the Mn$_{5}$Ge$_{3}$(0001) surface (P6$_{3}$/mcm) was studied in r2SCAN (remark: on (0001), next to Mn), where its r2SCAN energy of H$_{2}$O fragments coadsorbed on neighboring sites equals -1.27 eV.
the Zr$_{2}$InN MAX phase(10-10) surface was studied in r2SCAN (remark: on (10−10), next to Zr), where its r2SCAN energy of H$_{2}$O fragments coadsorbed on neighboring sites equals -2.05 eV.
The (100) surface of Mn5B3 (I4/mcm) was studied in r2SCAN (remark: on the MnB side of (100), O next to Mn, H to B and Mn), where its r2SCAN energy of H$_{2}$O fragments coadsorbed on neighboring sites equals -1.21 eV.
The (131) surface of Zr6N5 (C2/m) was studied in r2SCAN (remark: on (131), next to Zr), where its r2SCAN energy of H$_{2}$O fragments coadsorbed on neighboring sites equals -2.53 eV.
Within r2SCAN, the Rh$_{7}$Sn$_{3}$(11-2) surface (C2/m) (remark: on (11−2), O next to Rh and Sn, H to Rh) is found to have a r2SCAN energy of H$_{2}$O fragments coadsorbed on neighboring sites of 0.15 eV.
Within r2SCAN, the Ti$_{2}$Nb$_{3}$C$_{5}$(001) surface (Immm) (remark: on (001), O next to Ti, H to C) is found to have a r2SCAN energy of H$_{2}$O fragments coadsorbed on neighboring sites of -0.66 eV.
the TiTaOs$_{2}$(110) surface (Fm-3m) was studied in r2SCAN (remark: on (110), O next to Ta, H to Os and Ti), where its r2SCAN energy of H$_{2}$O fragments coadsorbed on neighboring sites equals -2.26 eV.
Within r2SCAN, the UNi$_{4}$Pt(110) surface (F-43m) (remark: on (110), O next to Ni and U, H to Ni) is found to have a r2SCAN energy of H$_{2}$O fragments coadsorbed on neighboring sites of -2.20 eV.
the MnGe$_{2}$(101) surface (I4/mcm) was studied in r2SCAN (remark: on (101), next to Ge and Mn), where its r2SCAN energy of H$_{2}$O fragments coadsorbed on neighboring sites equals 0.05 eV.
the HfZr$_{2}$N(001) surface (Cmc2$_{1}$) was studied in r2SCAN (remark: on the second side of (001), O next to Hf and Zr, H to N), where its r2SCAN energy of H$_{2}$O fragments coadsorbed on neighboring sites equals -3.13 eV.
Within r2SCAN, the HfTi$_{3}$N(31-2) surface (C2/m) (remark: on (31−2), next to Hf and Ti) is found to have a r2SCAN energy of H$_{2}$O fragments coadsorbed on neighboring sites of -4.55 eV.